Computed values

DD-r2SCAN predicts that Hg on Ge's site in diamond-cubic Ge in Fd-3m (net spin 1 μB at charge -1 and 0 μB at charge -2) has a ΔQ (-1/-2) of 1.28 amu^½ Å and a ΔR$_{max}$ between charge states -1 and -2 of 0.04 Å.

HSE06 predicts that the As vacancy (V$_\text{As}$) in GaAs (total magnetic moment 0 μB for q = +3 and 1 μB for q = +2) (remark: one charge is never the lowest (negative U)) has a ΔQ (+3/+2) of 4.94 amu^½ Å and a ΔR$_{max}$ between charge states +3 and +2 of 0.31 Å.

HISS gives an interstitial N atom (N$_\text{i}$) in Si (M$_{tot}$ = 1 μ_B at q = 0, M$_{tot}$ = 0 μ_B at q = -1, metastable state at q = 0) a ΔQ (0/-1) of 1.73 amu^½ Å and a ΔR$_{max}$ between charge states 0 and -1 of 0.31 Å.

HISS predicts that an interstitial W atom (W$_\text{i}$) in GaN (total magnetic moment 1 μB for q = +1 and 0 μB for q = 0) (remark: the same atoms are lower as another defect) has a ΔQ (+1/0) of 2.09 amu^½ Å and a ΔR$_{max}$ between charge states +1 and 0 of 0.09 Å.

HISS gives Rh on Hf's site in monoclinic HfO2 in P21/c (net spin 1 μB at charge -4 and 0 μB at charge -5) (remark: one charge is never the lowest (negative U)) a ΔQ (-4/-5) of 4.52 amu^½ Å and a ΔR$_{max}$ between charge states -4 and -5 of 0.37 Å.

HISS predicts that Nb on the Si site (Nb$_\text{Si}$) in β-Si$_{3}$N$_{4}$ in P6$_{3}$/m (total magnetic moment 1 μB for q = 0 and 2 μB for q = -1) has a ΔQ (0/-1) of 1.90 amu^½ Å and a ΔR$_{max}$ between charge states 0 and -1 of 0.16 Å.

HSE06 predicts that the C vacancy next to Mg on the Si site (V$_\text{C}$–Mg$_\text{Si}$) in 4H-SiC (hk configuration, Si(h) and C(k) sites, total magnetic moment 1 μ_B for q = +1 and 0 μ_B for q = 0) has a ΔQ (+1/0) of 0.88 amu^½ Å and a ΔR$_{max}$ between charge states +1 and 0 of 0.09 Å.

r²SCAN gives an interstitial H atom next to Mg on the Si site (H$_\text{i}$–Mg$_\text{Si}$) in α-quartz SiO$_{2}$ in P3$_{2}$21 (total magnetic moment 1 μB for q = 0 and 0 μB for q = -1) a ΔQ (0/-1) of 3.27 amu^½ Å and a ΔR$_{max}$ between charge states 0 and -1 of 0.57 Å.

HISS gives the N vacancy (V$_\text{N}$) in sinoite (Si$_{2}$N$_{2}$O) (total magnetic moment 1 μB for q = 0 and 0 μB for q = -1) (remark: the same atoms are lower as another defect) a ΔQ (0/-1) of 2.10 amu^½ Å and a ΔR$_{max}$ between charge states 0 and -1 of 0.25 Å.

r²SCAN gives Os on the Ga site (Os$_\text{Ga}$) in InGaZnO$_{4}$ in P2/m (ordered cations, spin moment of 1 μB in the +2 charge state and 0 μB in the +1 charge state) (remark: the spin is unsure) a ΔQ (+2/+1) of 2.10 amu^½ Å and a ΔR$_{max}$ between charge states +2 and +1 of 0.10 Å.

DD-r2SCAN gives Rh on the Zr site (Rh$_\text{Zr}$) in monoclinic ZrO$_{2}$ (M$_{tot}$ = 1 μ_B at q = -4, M$_{tot}$ = 0 μ_B at q = -5, metastable state at q = -5) (remark: one charge is never the lowest (negative U); it has rearranged away from the named sites) a ΔQ (-4/-5) of 8.50 amu^½ Å and a ΔR$_{max}$ between charge states -4 and -5 of 0.74 Å.

DD-r2SCAN predicts that As on the O site (As$_\text{O}$) in β-Ga$_{2}$O$_{3}$ (3-fold Ga-coordinated O site, mean distance 1.91 Å, total magnetic moment 1 μB for q = +2 and 0 μB for q = +1, metastable configuration for q = +1) (remark: one charge is never the lowest (negative U)) has a ΔQ (+2/+1) of 3.12 amu^½ Å and a ΔR$_{max}$ between charge states +2 and +1 of 0.17 Å.

HSE06 predicts that a Si vacancy near the interface of SiO2 on Si(001) (model 3) (0.6 Å into the Si from interface 2, at a site bonded to 2 O + 2 Si) (remark: one site in one model; one charge is only metastable; includes a wider rearrangement of the stack; not converged with the cell's size; this method missed its lab check; includes rebonding) has a ΔQ (0/-2) of 7.7 amu^½ Å.

HSE06 gives O_i point defect near the interface of a-HfO$_{2}$ on a-InGaZnO$_{4}$ (1.8 Å into the amorphous HfO2 from interface 1, bonded to 3 Hf at charge +2, bonded to 1 Ga + 2 Hf + 1 In at charge -2) (remark: one site in one model; the defect moves or rebonds away from this site; not converged with the cell's size; this method missed its lab check; includes rebonding) a ΔQ (+2/0) of 21.5 amu^½ Å.

HSE06 gives an interstitial Co atom (Co$_\text{i}$) in sapphire (Al$_{2}$O$_{3}$) (total magnetic moment 0 μB for q = -1 and 1 μB for q = -2) a ΔQ (-1/-2) of 7.61 amu^½ Å and a ΔR$_{max}$ between charge states -1 and -2 of 0.84 Å.

HSE06 predicts that interstitial C in zinc-blende SiGe in F-43m (an ordered alloy, net spin 1 μB at charge +1 and 0 μB at charge 0) has a ΔQ (+1/0) of 1.16 amu^½ Å and a ΔR$_{max}$ between charge states +1 and 0 of 0.05 Å.

HSE06 gives O_i point defect near the interface of a-Al$_{2}$O$_{3}$ on a-InGaZnO$_{4}$ (depth of 0.5 Å in amorphous InGaZnO$_{4}$ from interface 1, 1 O neighbor(s) in charge state +2, 2 Ga and 1 Zn neighbor(s) in charge state -2) (remark: one site in one model; a metastable level; the glass itself may hold the carrier; includes a wider rearrangement of the stack; the defect moves or rebonds away from this site; this method missed its lab check; includes rebonding) a ΔQ (0/-1) of 23.2 amu^½ Å.

HSE06 gives the H interstitial near the interfaces of a ZrO$_{2}$/SiO$_{2}$/Si(001) gate stack (1.0 Å into the Si from interface 1, the upper (001) face of Si against SiO2, bonded to 2 Si at charge +1, bonded to 1 Zr at charge -1) (remark: one site in one model; one charge is only metastable; a lower state of another sort isn't counted; its depth differs with its charge; this method missed its lab check; includes rebonding) a ΔQ (0/-1) of 10.5 amu^½ Å.

HSE06 predicts that an O vacancy near the interface of Hf$_{0.5}$Zr$_{0.5}$O$_{2}$/SiO$_{2}$ on the (001) surface of Si (3.7 Å into the amorphous Hf0.5Zr0.5O2 from interface 3, the second interface of SiO2 with Hf0.5Zr0.5O2, at a site bonded to 2 Hf + 1 Zr) (remark: one site in one model; a lower structure may be missing; this method missed its lab check; includes rebonding) has a ΔQ (+2/0) of 18.6 amu^½ Å.

HSE06 gives W on Hf's site in HfZrO4 in Pc (net spin 1 μB at charge -5 and 0 μB at charge -6) (remark: one charge is never the lowest (negative U); the same atoms are lower as another defect; an unsure charge correction) a ΔQ (-5/-6) of 6.63 amu^½ Å and a ΔR$_{max}$ between charge states -5 and -6 of 0.48 Å.

HSE06 gives interstitial H near the Ge(001)/GeO$_{2}$ interface (bonded to 2 Ge (charge +1) or 1 Ge (charge -1), 6.3 Å into Ge from interface 1) (remark: one site in one model; its depth differs with its charge; this method missed its lab check; includes rebonding) a ΔQ (+1/-1) of 9.2 amu^½ Å.